DFT results

ordered PbS0.4Se0.6 (I4/mmm, #139) by hybrid DFT (HSE06) -> lattice constant a 4.311 Å, unit-cell edge length c 30.44 Å, volumetric mass density 7.849 g/cm^3, mean nearest-neighbour (NN) spacing 2.998 Å, smallest first-neighbour distance of lead 2.944 Å, distance from lead to the furthest atom in its first coordination sphere 3.113 Å
Zr-Ir-Pd compound Zr6IrPd (I4/mmm, #139) by DFT (PBEsol) -> mean atomic volume 19.8 A^3/atom
Ba2SrSeO6 (Fm-3m, #225) by hybrid DFT (HSE06) -> computed min. direct gap 4.542 eV
La-Zn-Ga compound LaZnGa (P4/nmm, #129) by optB88-vdW -> mean atomic volume 23.8 A^3/atom
mercury tin selenide HgSnSe (P3m1, #156) by DFT (r2SCAN) -> lattice constant a 4.261 Å, unit-cell edge length c 5.529 Å, volumetric mass density 7.609 g/cm^3, mean nearest-neighbour (NN) spacing 2.930 Å
SO2Cl2 (Fdd2, #43) by PET-OMat-S+D3(BJ) (machine-learned potential) (remark: without LO-TO splitting) -> highest phonon wavenumber at q = 0 (without LO–TO splitting) 1341 cm^-1
Hg4BeS4Se (R3m, #160) by mBEEF -> E_form -0.27 eV per atom
strontium magnesium oxide SrMgO2 (P4/nmm, #129) by MACE-MPA-0+D3(BJ) (machine-learned potential) -> wavenumber of the lowest-lying optical phonon at the Brillouin zone centre (negative if imaginary) 62.09 cm^-1